First-principles data

Within ωB97M-V//ωB97X-D3(BJ), the gas-phase dissociative ionization e⁻ + SnMeI → SnMe + I⁺ + 2 e⁻ (remark: not checked against measurements) is found to have a thermodynamic threshold (T = 0 K) of 13.03 eV.
Within PBE0-D3(BJ)//ωB97X-D3(BJ), the OH⁺ + Pd + 2e⁻ fragmentation channel of gas-phase Pd(OH) under electron ionization (remark: not checked against measurements) is found to have a thermodynamic threshold (T = 0 K) of 15.26 eV.
Within B2GP-PLYP-D3(BJ)//ωB97X-D3(BJ), the electron-impact fragmentation of MoOBr3 gas into the cation MoOBr2⁺ and the atomic anion Br⁻ (remark: not checked against measurements) is found to have a thermodynamic threshold (T = 0 K) of 8.46 eV.
Within r²SCAN-D4//ωB97X-D3(BJ), the process e⁻ + SiOCl(OH) → SiOCl + OH⁻ (dissociative attachment, gas phase) (remark: not checked against measurements) is found to have a thermodynamic threshold (T = 0 K) of 3.41 eV.
dissociative electron attachment to gas-phase PO2F yielding F⁻ and PO2 was studied in ωB97M-V//ωB97X-D3(BJ) (remark: not checked against measurements), where its thermodynamic threshold (T = 0 K) equals 1.82 eV.
the gas-phase dissociative ionization e⁻ + H2NCH2CH2NH2 → NH2CHCH2NH2⁺ + H + 2 e⁻ (parent molecule: ethylenediamine) was studied in ωB97M-V//ωB97X-D3(BJ), where its thermodynamic threshold (T = 0 K) equals 9.18 eV.
dissociative electron attachment to gas-phase SiF2BrI yielding Br⁻ and SiF2I was studied in PBE0-D3(BJ)//ωB97X-D3(BJ) (remark: not checked against measurements), where its thermodynamic threshold (T = 0 K) equals 0.67 eV.
Within PBE0-D3(BJ)//ωB97X-D3(BJ), the process e⁻ + TiCl3(OCH2CF3) → TiCl3 + OCH2CF3⁻ (dissociative attachment, gas phase) (remark: not checked against measurements) is found to have a thermodynamic threshold (T = 0 K) of 1.51 eV.
the gas-phase dissociative ionization e⁻ + IrCp(CO)(PF3) → IrCp(PF3) + CO⁺ + 2 e⁻ was studied in PBE0-D3(BJ)//ωB97X-D3(BJ) (remark: not checked against measurements; a ground state's spin is unsure), where its thermodynamic threshold (T = 0 K) equals 17.18 eV.
the process e⁻ + Ir(OH)2 → Ir(OH) + OH⁻ (dissociative attachment, gas phase) was studied in r²SCAN-D4//ωB97X-D3(BJ) (remark: not checked against measurements; a ground state's spin is unsure), where its thermodynamic threshold (T = 0 K) equals 2.51 eV.
Within B2GP-PLYP-D3(BJ)//ωB97X-D3(BJ), the gas-phase dissociative electron attachment e⁻ + Ru(allyl)I(CO)2 → RuI(CO)2 + allyl⁻ (remark: not checked against measurements) is found to have a thermodynamic threshold (T = 0 K) of 2.24 eV.
Within r²SCAN-D4//ωB97X-D3(BJ), dissociative ionization of gaseous CrS by electron impact to give Cr + S⁺ + 2 e⁻ (remark: not checked against measurements) is found to have a thermodynamic threshold (T = 0 K) of 13.71 eV.
Cl⁺ fragment ion production via e⁻ + HfCl(NH2)2 → Hf(NH2)2 + Cl⁺ + 2e⁻ in the gas phase was studied in r²SCAN-D4//ωB97X-D3(BJ) (remark: not checked against measurements; the spin-orbit correction may lower a closed shell slightly too much), where its thermodynamic threshold (T = 0 K) equals 18.74 eV.
the gas-phase dissociative electron attachment e⁻ + RuCpH → RuH⁻ + Cp was studied in CCSD(T)//ωB97X-D3(BJ) (remark: not checked against measurements; some of this molecule's thresholds have a large triples correction), where its thermodynamic threshold (T = 0 K) equals 3.34 eV.
Within r²SCAN-D4//ωB97X-D3(BJ), the gas-phase dissociative electron attachment e⁻ + WCp(NO) → WCp + NO⁻ (remark: not checked against measurements; a ground state's spin is unsure; a structure keeps a stray imaginary mode) is found to have a thermodynamic threshold (T = 0 K) of 3.99 eV.
the gas-phase EI fragmentation Nb(O)H2 + e⁻ → [NbH2]⁺ (rearrangement ion) + O + 2e⁻ was studied in CCSD(T)//ωB97X-D3(BJ) (remark: not checked against measurements; a large triples correction), where its thermodynamic threshold (T = 0 K) equals 15.07 eV.
the gas-phase dissociative ionization e⁻ + PbMe → Pb⁺ + CH3 + 2 e⁻ was studied in CCSD(T)//ωB97X-D3(BJ) (remark: not checked against measurements), where its thermodynamic threshold (T = 0 K) equals 8.57 eV.
the gas-phase ion-pair formation e⁻ + WO2Br → WOBr⁺ + O⁻ + e⁻ was studied in B2GP-PLYP-D3(BJ)//ωB97X-D3(BJ) (remark: not checked against measurements), where its thermodynamic threshold (T = 0 K) equals 14.19 eV.
the gas-phase dissociative electron attachment e⁻ + GaMe2(AsH3) → GaMe2⁻ + AsH3 was studied in B2GP-PLYP-D3(BJ)//ωB97X-D3(BJ) (remark: not checked against measurements), where its thermodynamic threshold (T = 0 K) equals -0.68 eV.
the gas-phase dissociative electron attachment e⁻ + AlMe(O2CH) → Al(O2CH)⁻ (rearranged) + CH3 was studied in r²SCAN-D4//ωB97X-D3(BJ) (remark: not checked against measurements), where its thermodynamic threshold (T = 0 K) equals 1.72 eV.
Within r²SCAN-D4//ωB97X-D3(BJ), the gas-phase dissociative ionization e⁻ + C2H5I → C2H5⁺ + I + 2 e⁻ (parent molecule: iodoethane) is found to have a thermodynamic threshold (T = 0 K) of 10.47 eV.
Within ωB97M-V//ωB97X-D3(BJ), H⁻ formation from gas-phase NbH by electron attachment with loss of atomic Nb (remark: not checked against measurements) is found to have a thermodynamic threshold (T = 0 K) of 1.90 eV.
Within B2GP-PLYP-D3(BJ)//ωB97X-D3(BJ), the gas-phase dissociative ionization e⁻ + GeH(OMe)3 → Ge(OMe)3⁺ + H + 2 e⁻ (remark: not checked against measurements) is found to have a thermodynamic threshold (T = 0 K) of 10.40 eV.
the electron-impact fragmentation of ZrClI gas into the cation ZrCl⁺ and the atomic anion I⁻ was studied in B2GP-PLYP-D3(BJ)//ωB97X-D3(BJ) (remark: not checked against measurements), where its thermodynamic threshold (T = 0 K) equals 7.63 eV.